[PBEsol] Cr2ReO6(100) in P42/mnm, film 6.7 angstroms in thickness: net magnetic moment = 0.65 μB per atom
[r²SCAN] ErCuPb in P63mc: net magnetic moment = 0.96 μB per atom
[r²SCAN] IrRb4O4(100) in I4/m, film 16.3 angstroms in thickness (remark: not the ground state): net magnetic moment = 0.33 μB per atom
[PBEsol] Ga4Ru5Mn(101) in P4/mmm, film 11.7 angstroms in thickness: net magnetic moment = 0.25 μB per atom
[r²SCAN] BaSrCuSi2O7 in P21: net magnetic moment = 0.08 μB per atom
[LDA] Cu2Ni5 in C2/m: net magnetic moment = 0.31 μB per atom
[BEEF-vdW] CoFe6(0001) in R-3m, film 11.3 angstroms in thickness: net magnetic moment = 2.42 μB per atom
[PBEsol] Ir2TbSi2 in P4/nmm: net magnetic moment = 1.21 μB per atom